{"compound": "HCl adsorbed at the bare (10-10) face of β-Si3N4", "system": "not dissociated, surface concentration 0.76E14 cm-2", "method": "r2SCAN+rVV10", "remark": "not checked against measurements; at best metastable, as a reacted form is lower in r2SCAN+rVV10", "adsorption energy, negative when adsorption is favourable [eV]": -0.66}
{"compound": "gaseous Mo(allyl)⁻", "system": "quintet, anion of: (allyl)molybdenum", "method": "PBE0-D3(BJ)//ωB97X-D3(BJ)", "remark": "the triplet is spin-contaminated, so the true gap may differ much; a ground state's spin is unsure", "ΔE_elec(triplet − quintet) [eV]": 0.16}
{"compound": "the aqueous equilibrium [TiOCl2(H2O)3] ⇌ [TiOCl2(OH)(H2O)2]⁻ + H⁺", "method": "r2SCAN-D4/SMD//B3LYP-D4 with no outer waters and a literature proton hydration energy", "remark": "the same calculation in ωB97M-V/SMD missed its lab check; the method's mean absolute error on like measurements is 4.0 log units; a structure keeps a stray imaginary mode", "pKa (25 °C)": 2.0}
{"compound": "Cl-covered Mo(110) at a coverage of 1.2 Cl atoms/nm², starting from the clean surface", "system": "reaction HCl(g) → Cl(surface) + 1/2 H2(g), 0.84 nm^2 surface supercell", "method": "RPBE//r2SCAN+rVV10", "remark": "r2SCAN+rVV10 missed its lab check", "mean differential reaction energy over the range from zero to this coverage [eV]": -1.64}
{"compound": "CH4 adsorbed on Si(111), with one H on each top Si atom", "system": "coverage 0.87 per nm², intact", "method": "r2SCAN+rVV10", "adsorbate net charge from Bader analysis [e]": -0.01, "shift in the local vacuum level above the surface upon adsorption [eV]": -0.02}
{"compound": "indium(III) antimonide", "system": "Si atom occupying an In lattice site", "method": "r2SCAN+rVV10 with HSE06 band edges + a hydrogenic model with r2SCAN's band mass", "remark": "an unsure finite-size correction; spin-orbit coupling matters here, and is left out; this method missed its lab check", "trap level E_t − E_v (+1/0) [eV]": 0.36, "trap depth E_c − E_t (+1/0) [eV]": 0.00}
{"compound": "an isolated pair of neutral N and Co atoms", "system": "lowest electronic state found, the interaction energy over the bare nuclei's repulsion", "method": "scalar-relativistic r2SCAN", "remark": "not checked against measurements", "ratio of the interatomic potential to the unscreened nuclear Coulomb repulsion at 0.125 Å": 0.424, "ratio of the interatomic potential to the unscreened nuclear Coulomb repulsion at 0.15 Å": 0.369, "ratio of the interatomic potential to the unscreened nuclear Coulomb repulsion at 0.2 Å": 0.279, "ratio of the interatomic potential to the unscreened nuclear Coulomb repulsion at 0.25 Å": 0.215, "ratio of the interatomic potential to the unscreened nuclear Coulomb repulsion at 0.3 Å": 0.170, "ratio of the interatomic potential to the unscreened nuclear Coulomb repulsion at 0.35 Å": 0.138}
{"compound": "a-In-Zn-O (cation ratio In:Zn = 1:3)", "system": "Zn atom (neighbours O at 1.86, 1.92 and 2.01 Å; nearest metal Zn at 2.91 Å; 2.82 Å from the defect) at interstitial H (charge +1; as a hydroxyl; nearest metals Zn at 2.3 Å, In at 2.7 Å, Zn at 2.7 Å, Zn at 2.8 Å and In at 2.8 Å)", "method": "r2SCAN meta-GGA", "remark": "such values missed their lab check; a learned potential made the glass", "nuclear quadrupole coupling constant C_Q of ⁶⁷Zn [MHz]": 41.9, "asymmetry parameter η of the electric field gradient tensor": 0.46}